Simulation summary

r²SCAN gives an O atom (bonded to 1 Ga and 2 Zn; 2.81 Å from the defect) at an O vacancy holding two H (charge +2; as one H on metal and a hydroxyl; the missing O was bonded to 3 Ga; nearest metals Ga at 1.6 Å, Ga at 2.1 Å, Ga at 2.7 Å, Ga at 2.9 Å and In at 3.4 Å) in non-crystalline InGaZnO4 formed by cooling at 3 kelvin per picosecond (remark: not checked against measurements; a learned potential made the glass; includes a lasting rearrangement of the glass; without the cell's charged background, about 0.2 eV higher per unit of positive charge; with the core hole its sign may differ) an initial-state ΔBE(O 1s) vs. the O mean in the defect-free film of -0.10 eV and an initial-state O 1s core-level shift (CLS) from the same atom's binding energy in the pristine structure of 0.17 eV. r²SCAN+rVV10//rev-vdW-DF2 predicts that the reaction CH3C(O)O* + O* → CH2C(O)O* + OH* on the Rh(211) surface (remark: the same calculation in rev-vdW-DF2 missed its lab check; the slab's lower magnetic state isn't used) has an activation energy relative to the separately adsorbed reactants of 1.50 eV. PBEsol predicts that the band of the umbrella of CH3 bonded to N (mixed with the antisymmetric deformation of CH3 bonded to N; 2 modes per cell) at the reacting site before the step NMe2* + H* → HNMe2 (earlier: HNMe2 dissociates at a bond to H) on adsorbate-free Ru(0001) (1.0 nm² cell) (remark: such values missed their lab check in r2SCAN+rVV10) has a mean harmonic wavenumber weighted by IR intensity of 1383 cm⁻¹. rev-vdW-DF2 predicts that 1,2,4-triazole adsorbed on bare Co(0001) (coverage 1.19 per nm², intact) has a shortest interfacial N-Co bond, adsorbate N to substrate Co of 1.99 Å. transition-state theory on ωB97M-V//r²SCAN+rVV10 gives tricarbonyl(trimethylenemethane)ruthenium adsorbed on a full inhibitor layer of aniline (bound by aniline → C6H6N* + H*; 1.4 per nm²) on a-SiO2 in the dried state (surface concentration of free OH: 1.4/nm²) with Si sites that are strained and exposed (1.45 nm² cell, gas at 10 Pa) (remark: not checked against measurements; one patch of a glass that a learned potential made; the slab has a lower form; with estimated vibrations) a common logarithm of the fraction of sites occupied by the intact molecule at equilibrium at 250 °C, disregarding reactions of -7.7. scalar-relativistic LDA predicts that the Ag–Sb pair (neutral atoms, isolated) (lowest electronic state found, relative to the separate atoms) (remark: not checked against measurements) has an interaction potential at an internuclear distance of 2.4 Å of -2.325 eV. RPBE//rev-vdW-DF2 predicts that SiH3OC(CH3)(CHC(CH3)(O)) adsorbed on the Mo(110) surface (remark: the same calculation in rev-vdW-DF2 missed its lab check on binding energies; a lower, chelated state may have been missed; some starts fell apart, so it may be short-lived) has an adsorption free energy in the harmonic approximation at 200 °C and 10 Pa of -0.88 eV, an adsorption free energy in the harmonic approximation at 300 °C and 10 Pa of -0.56 eV and an adsorption free energy in the harmonic approximation at 400 °C and 10 Pa of -0.24 eV. PBE0-D3(BJ) gives gaseous Ta(OH) (remark: spin-orbit coupling is treated only roughly) a permanent dipole moment of 1.93 D, an energy of the highest occupied molecular orbital of -4.80 eV, a computed HOMO/LUMO gap, ΔE_H-L of 2.95 eV, a zero-point vibrational energy (ZPVE) of 28.8 kJ/mol, a S° at T = 298 K of 260 J/(mol K) and a harmonic wavenumber of the most intense infrared absorption of 3974 cm⁻¹. PBEsol predicts that a Li interstitial in o-HfO2 (space group #29) (in the lowest form on its migration path) (remark: not checked against measurements) has a relaxation volume ΔV_rel of the +1 charge state, Fermi energy at the valence band edge of 4.4 Å³ and a relaxation volume of the defect with charge +1, electron chemical potential at the CBM of 6.2 Å³. ωB97M-V without VV10//ωB97X-D3(BJ) gives gaseous [LiBr]2 (name: lithium bromide dimer) a permanent dipole moment of 0.01 D. r²SCAN+rVV10 on rescaled PBEsol geometries gives the (553) facet of NTi (space group #225) (unreconstructed, vicinal to N-ended (111), second lowest-energy edge termination in PBEsol at midway chemical potentials, whose least coordinated atom is N with 2 neighbours, with 0.33 more N atoms per period than the crystal and its terraces would have) (remark: not checked against measurements; a single point with large forces left, so relaxing it would change the energy; run without spin, though a magnetic state lies lower; may include a rearrangement that the flat terrace's cell can't make) an E_surf (chemical potentials midway between the pure elements' limits) of 4.5 J/m2. PBEsol gives Sn3 cluster adsorbed on monolayer MoS2 (unreacted with the surface) (remark: the same calculation in r2SCAN+rVV10 missed its lab check) an energy of the heaped or upright form less the flat-lying form of 0.30 eV.